According to WC, the tetragonal TaPdZn2 (1 1 0) surface (P4/mmm, No. 123) (10.1 Å film) (remark: doubtful: it includes the strain energy of another functional's geometry) has a surface energy of 1.9 J/m².

According to HISS, the (101) surface of Fe5Ir (P4/mmm) (10.7 Å film) (remark: doubtful: it includes the strain energy of another functional's geometry) has a surface energy of 2.0 J/m².

According to PBEsol, the (100) surface of TaMoO4 (I41md) (10.3 Å film) (remark: doubtful: the cell isn't fully relaxed) has a surface energy of 1.4 J/m².

At the PBEsol+D3(BJ) level, the monoclinic InAl3P3As (0 1 0) surface (Cm, No. 8) (9.9 Å film) (remark: doubtful: it includes the strain energy of another functional's geometry) shows a surface energy of 1.1 J/m².

According to AM05, the orthorhombic CaZnSn (0 0 1) surface (Pnma, No. 62) (15.9 Å film) (remark: doubtful: it includes the strain energy of another functional's geometry) has a surface energy of 1.1 J/m².

At the HSE06 level, the hexagonal VMoSi (10-10) surface (P-62m, No. 189) (5.7 Å film) (remark: doubtful: it includes the strain energy of another functional's geometry) shows a surface energy of 2.7 J/m².

According to r2SCAN, the cubic RhAuCuZn (1 1 0) surface (F-43m, No. 216) (10.6 Å film) has a surface energy of 1.5 J/m².

According to PBEsol, the monoclinic TiMo2NbC4 (0 1 0) surface (C2/m, No. 12) (4.6 Å film) has a surface energy of 3.2 J/m².

At the MACE-MPA-0 (machine-learned potential) level, the hexagonal GaAl2C (10-10) surface (P6_3/mmc, No. 194) (13.2 Å film) shows a surface energy of 1.2 J/m².

According to SevenNet-0 (machine-learned potential), the orthorhombic Zr3TaN2 (0 1 0) surface (Cmcm, No. 63) (11.0 Å film) has a surface energy of 1.7 J/m².

According to HSE12s, the hexagonal SrHSBr (11-20) surface (P6_3mc, No. 186) (7.0 Å film) (remark: doubtful: it includes the strain energy of another functional's geometry) has a surface energy of 0.3 J/m².

At the vdW-DF-cx level, the orthorhombic MgSc2In (1 1 0) surface (Pmmm, No. 47) (5.2 Å film) (remark: doubtful: it includes the strain energy of another functional's geometry) shows a surface energy of 1.3 J/m².

According to mBEEF, the tetragonal SrCoSi (1 0 0) surface (P4/nmm, No. 129) (5.8 Å film) (remark: doubtful: it includes the strain energy of another functional's geometry) has a surface energy of 1.1 J/m².

At the LDA level, the tetragonal ScAgAs2 (1 0 0) surface (P4/nmm, No. 129) (9.6 Å film) (remark: doubtful: it includes the strain energy of another functional's geometry) shows a surface energy of 1.3 J/m².

At the HSE12s level, the tetragonal RhNi4 (1 1 0) surface (I4/mmm, No. 139) (3.6 Å film) (remark: doubtful: it includes the strain energy of another functional's geometry) shows a surface energy of 1.0 J/m².

At the HSE06 level, the tetragonal SrMg2InSn (1 0 0) surface (I4mm, No. 107) (9.3 Å film) (remark: doubtful: it includes the strain energy of another functional's geometry) shows a surface energy of 0.8 J/m².